Simulation summary

According to r2SCAN, the (11-2) surface of Mn3Ga4 (C2/m) has a ΔE_H* (r2SCAN) of -0.20 eV, a ΔE_N* (r2SCAN) of 0.13 eV and an E_ads(H) − E_ads(N) (r2SCAN) of -0.33 eV.

According to r2SCAN, the (001) surface of Pt7ZnGe2 (I4/mmm) (slab: large) has a ΔE_H* (r2SCAN) of -0.45 eV, an OOH adsorption energy (r2SCAN) of 3.25 eV and a r2SCAN adsorption energy of H relative to that of OOH of -3.70 eV.

According to r2SCAN, the (10-10) surface of Ba3FeRu2O9 (P63/mmc) has a ΔE_H* (r2SCAN) of -0.874 eV.

At the r2SCAN level, the (10-10) surface of gallium zirconium nitride (GaZr4N3) (P6_3/mmc, #194) shows a ΔE_H* (r2SCAN) of -0.71 eV, a ΔE_N* (r2SCAN) of -1.98 eV and an E_ads(H) − E_ads(N) (r2SCAN) of 1.27 eV.

At the r2SCAN level, the (10-3) surface of nickel oxide (Ni9O10) (P-1, #2) shows a ΔE_H* (r2SCAN) of -0.80 eV, a ΔE_S* (r2SCAN) of 0.81 eV and an E_ads(H) − E_ads(S) (r2SCAN) of -1.61 eV.

At the r2SCAN level, the (110) surface of Ta8Ir (I4/mmm) shows a ΔE_H* (r2SCAN) of -1.17 eV.

At the r2SCAN level, the (211) surface of Zr-Ga compound Zr3Ga2 (P4/mbm, #127) shows a ΔE_H* (r2SCAN) of -1.25 eV.

According to r2SCAN, the (010) surface of perovskite IrO3Sr (Pnma, #62) (slab: large) has a ΔE_H* (r2SCAN) of -1.04 eV, a CH3 adsorption energy (r2SCAN) of -0.40 eV and a r2SCAN adsorption energy of H relative to that of CH3 of -0.63 eV.

According to r2SCAN, the (11-21) surface of manganese iron arsenide (MnFeAs) (P-62m, #189) has a ΔE_H* (r2SCAN) of -0.60 eV.

At the r2SCAN level, the (130) surface of Hf4BN2 (Cmcm) shows a ΔE_H* (r2SCAN) of -1.52 eV, a ΔE_S* (r2SCAN) of -3.61 eV and an E_ads(H) − E_ads(S) (r2SCAN) of 2.08 eV.

According to r2SCAN, the (112) surface of Nd-Th-Pd compound NdThPd6 (P4/mmm, #123) has a ΔE_H* (r2SCAN) of -0.803 eV, a CO adsorption energy (r2SCAN) of -1.76 eV and a r2SCAN adsorption energy of H relative to that of CO of 0.96 eV.

At the r2SCAN level, the (10-10) surface of Ti3Se3S (P63/m) (slab: large) shows a ΔE_H* (r2SCAN) of -1.38 eV, a ΔE_N* (r2SCAN) of -2.73 eV and an E_ads(H) − E_ads(N) (r2SCAN) of 1.344 eV.